First-principles data

When [Fe(C7H6N2)(OH)(H2O)4]²⁺ in aqueous solution (octahedral, sextet, ligand bound by 1 ring N, protonated at ring N; ligand, in any protonation state: benzimidazole) is calculated with B3LYP-D4/C-PCM with 12 explicit outer waters, the mean bond length from Fe to the ligand's ring N is 2.111 Å, the mean bond length from Fe to hydroxide is 1.883 Å, the mean bond length from Fe to water is 2.099 Å, the number of hydrogen bonds donated to the outer waters is 9 and the number of hydrogen bonds accepted from the outer waters is 2.
We ran B3LYP-D4/C-PCM with 12 explicit outer waters on aqueous [Fe(C3H4N2)(OH)(H2O)4]⁺ (octahedral, quintet, ligand bound by 1 ring N, protonated at ring N; ligand, in any protonation state: imidazole) and found that its mean bond length from Fe to the ligand's ring N is 2.155 Å, its mean bond length from Fe to hydroxide is 2.020 Å, its mean bond length from Fe to water is 2.239 Å, its number of hydrogen bonds donated to the outer waters is 7 and its number of hydrogen bonds accepted from the outer waters is 4.